Calculated properties

| Compound | Space group | Case | Theory | Remark | Result | measured |
|---|---|---|---|---|---|---|
| TiAu$_{2}$ | I4/mmm, tetragonal | biaxially strained by +0.8% in the (001) plane | r2SCAN meta-GGA | - | density of states within about 0.2 eV of the Fermi level 0.470 states/eV per atom; mean Fermi velocity 3.153 10⁵ m/s; spin polarisation near the Fermi level 44.81 %; largest spin moment on one atom 0.424 μB; energy relative to the unstrained cell 1.456 meV/atom; mean in-plane stress, positive in tension 1.888 GPa | - |
| Ba$_{5}$Ge$_{3}$H | I4/mcm, tetragonal | - | PET-OMAD-S (machine-learned potential) | - | bulk modulus 24 GPa | - |
| cerium(IV) oxide (CeO$_{2}$) | I4$_{1}$/amd, tetragonal | - | DFT (PBE) | doubtful: it includes the strain energy of another functional's geometry | energy relative to the fluorite structure 128.9 meV/atom | - |
| NaSbSeTe | - | sheet, uniaxial strain of +1.2% parallel to the shortest primitive vector | DFT (PBEsol) | - | ionization potential 4.86 eV | - |
| ScAlCO | R-3m, rhombohedral | - | DFT (PBEsol) | - | formation energy -1.77 eV/atom | - |
| Ge7Si | P3m1 | +1% biaxial strain in the (0001) plane | DFT (PBE) | - | volume 23.9 Å³/atom | - |
| CrVS$_{4}$ | P-6m2, hexagonal | strained +6.75% in shear between [11-20] and [0001] | r2SCAN meta-GGA | - | density of states within about 0.2 eV of the Fermi level 0.150 states/eV per atom; spin polarisation near the Fermi level -41.61 %; largest spin moment on one atom 0.933 μB | - |
| 2H-tungsten(IV) telluride | P6$_{3}$/mmc, hexagonal | biaxially strained by -1.5% in the (0001) plane | PBE+rVV10L | - | energy relative to the unstrained cell 5.659 meV/atom; mean in-plane stress, positive in tension -2.417 GPa | - |
| schuetteite (Hg$_{3}$SO$_{6}$) | P3$_{1}$21, trigonal | (0001) biaxial strain, ε$_{∥}$ = +2.4%, ε$_{⊥}$ = 0 | r2SCAN+D3(BJ) | - | hole mass (harmonic mean over directions) 1.721 m_e; energy relative to the unstrained cell 10.81 meV/atom; mean in-plane stress, positive in tension 5.173 GPa | - |
| Ti$_{4}$CN$_{3}$ | Cmmm, orthorhombic | - | AM05 | - | density of states within about 0.2 eV of the Fermi level 0.350 states/eV per atom | - |
| Sn2Ge2Se3Te | P4/mmm | - | DFT-LDA | without LO-TO splitting | highest zone-center phonon 147 cm-1 | - |
| Mo$_{2}$GaC MAX phase | P6$_{3}$/mmc, hexagonal | biaxially strained by -2.4% in the (11-20) plane | r2SCAN meta-GGA | - | lattice constant a 3.028 Å; lattice constant c 12.76 Å; density 8.763 g/cm³; mean distance to the nearest neighbour 2.234 Å; shortest distance from Ga to its first shell of neighbours 2.697 Å; longest distance from Ga to its first shell of neighbours 3.140 Å | unstrained Mo2GaC (MAX phase, P63/mmc): a = 3.01, c = 13.18 Å; unstrained Mo2GaC (P63/mmc): density 8.79 g/cm³ (theoretical density from lattice parameters) |